formula & functional & remark & reaction energy E_rxn, non-interacting separate adsorbates [eV] \\
\hline
dissociation step *CNH2 → *NH2 + *C on the (10-11) facet of Ru & RPBE//rev-vdW-DF2 & not checked against measurements & -0.67 \\